Q: What does r2SCAN+rVV10 give for the reaction Hf(NEtMe)4 → C12H31HfN4* + H* (by C-H scission; Hf(NEtMe)4 = tetrakis(ethylmethylamido)hafnium) at a full inhibitor layer of 3-hexyne (bound by hexyne → C6H9* + ½ H2; 3.2 per nm²), less one molecule per cell, on clean ruthenium (0001) surface (1.57 nm² cell) (remark: an unconfirmed saddle)?
A: The Bader charge of the reacting Ru atom at the transition state is 0.03 e, the Bader charge of the reacting C atom at the transition state is 0.62 e and the Bader charge of the reacting H atom at the transition state is -0.21 e.

Q: What does PBE0-D3(BJ)//ωB97X-D3(BJ) give for the gas-phase dissociation GaMe2(SMe) → GaMe2 + SMe (remark: not checked against measurements)?
A: The bond dissociation energy at 0 K is 3.51 eV.

Task: estimate the harmonic transition-state theory on rev-vdW-DF2 result for breakdown of CHNH already adsorbed on Si/Ti-terminated Ti₅Si₃(0001) into CH* and NH* (remark: this method missed its lab check on barriers; the program warned about an electronic state).
Answer: log10 of the forward rate constant in s⁻¹ (200 °C) 3.3, log10 of the forward rate constant in s⁻¹ (300 °C) 5.1, log10 of the forward rate constant in s⁻¹ (400 °C) 6.4 and log10 of the backward rate constant in s⁻¹ (300 °C, per site at unit coverages) -6.6

Q: What does r2SCAN ΔSCF on HSE06 geometries give for the mean line of the regular As atoms inside the GaAs in a stack of AlAs grown pseudomorphically on GaAs(001) (remark: one small model of the interface)?
A: The difference of the As 3d binding energy from that of gaseous AsH3 (the solid's counted from the valence band maximum of GaAs, and the gas's from the vacuum level) is -8.27 eV.

Task: estimate the r2SCAN result for an In atom (neighbours O at 2.10, 2.11, 2.13 and 2.14 Å; nearest metal In at 3.12 Å; 2.18 Å from the defect) with the most spin in its sphere at an O vacancy (charge +1; the missing O was bonded to 2 In, 1 Ga and 1 Zn; nearest metals Ga at 1.9 Å, Zn at 2.0 Å, In at 2.2 Å, In at 2.3 Å and In at 3.7 Å) in amorphous InGaZnO4 (cooled at 270 K/ps) (remark: not checked against measurements; a learned potential made the glass; it may ionize in a larger cell; this method's Ga and In couplings were 30 to 70% too small in two measured radicals; the isotropic part lacks core polarization; this form is never the stable one in HSE06).
Answer: isotropic ¹¹⁵In hyperfine coupling 1480 MHz, principal ¹¹⁵In hyperfine value (smallest in size) 1455 MHz, principal ¹¹⁵In hyperfine value (middle in size) 1457 MHz and principal ¹¹⁵In hyperfine value (largest in size) 1528 MHz

Q: What does r2SCAN+rVV10 give for H2 adsorbed on amorphous SiO₂ substrate (OH coverage 4.1 nm⁻²) on which Mo(CO)₆ has reacted to give surface-bound Mo(CO)₅ and free CO (1.45 nm² cell) (remark: not checked against measurements; one patch of a glass that a learned potential made; the slab has a lower form)?
A: The molecular adsorption energy (negative if bound) is -0.07 eV.

Q: What does DD-RSH-CAM give for a substitutional nitrogen impurity at the fluorine site (N(F)) in alpha-aluminum trifluoride (R3̄c) (remark: this charge state isn't settled)?
A: The distance from the N atom to its nearest neighbour, Al (charge 0) is 1.88 Å, the displacement of the N atom from the lattice site (charge 0) is 0.02 Å, the distance from the N atom to its nearest neighbour, Al (charge -1) is 1.78 Å, the displacement of the N atom from the lattice site (charge -1) is 0.28 Å, the distance from the N atom to its nearest neighbour, Al (charge -2) is 1.69 Å and the displacement of the N atom from the lattice site (charge -2) is 0.43 Å.

Task: estimate the r2SCAN result for H_i point defect near the interface of a-HfO₂ on a-SiO₂ (2.1 Å into the amorphous SiO2 from interface 1, bonded to 1 O at charge +1, bonded to 1 Hf + 1 Si at charge -1, Fermi level at the VBM of amorphous HfO2, against H2 molecules) (remark: one site in one model; not checked against measurements).
Answer: formation energy (charge +1) -2.41 eV

Q: What does PBEsol on r2SCAN+rVV10 geometries give for a freestanding HfO₂ membrane with (101) faces and 8 cation layers, derived from the polar oIII polymorph (Pca2_1) (polar axis c, with 1 × (O replaced by 2 F) on each face per 36 Å² cell) (remark: not checked against measurements)?
A: The energy of the crystal that it was cut from relative to the bulk monoclinic (P21/c) phase is 60.0 meV per cation.

Task: estimate the PBEsol ΔSCF on HSE06 geometries result for an O atom (bonded to 3 Hf at 2.04 to 2.12 Å; 2.7 Å from the defect's centre; 5.1 Å into the amorphous HfO2 from the interface) at an O vacancy (charge +2; 4.2 Å into the amorphous HfO2 from the interface) in a stack of HfO₂/Si(001) stack (remark: atoms' shifts narrowly missed their lab check; one small model of the interface; includes a wider rearrangement of the stack; atoms move off their sites; the defect has rebonded away from its first site; not converged with the cell's size).
Answer: core-level O 1s binding-energy shift (relative to the mean line inside the amorphous HfO2 without the defect) 0.66 eV, initial-state part of the O 1s shift (relative to the mean line inside the amorphous HfO2 without the defect) 0.69 eV and final-state (screening) part of the O 1s shift (relative to the mean line inside the amorphous HfO2 without the defect) -0.03 eV

Task: estimate the rev-vdW-DF2 result for In_Mo point defect in suspended monolayer 2H-MoTe₂ (remark: its spin or shape changed in this method; such values missed their lab check).
Answer: transition level above valence band (0/-1) 0.65 eV, transition level below conduction band (0/-1) 0.45 eV, transition level relative to the vacuum level (0/-1) -4.43 eV, transition level above valence band (-1/-2) 1.27 eV, transition level below conduction band (-1/-2) -0.16 eV and transition level relative to the vacuum level (-1/-2) -3.81 eV

Q: What does B2GP-PLYP-D3(BJ)//ωB97X-D3(BJ) give for dissociative ionization of gaseous WO₂F₂ into WO₂F + F⁺ + 2 e⁻ by electron impact (remark: not checked against measurements)?
A: The thermochemical threshold energy at 0 K is 23.47 eV.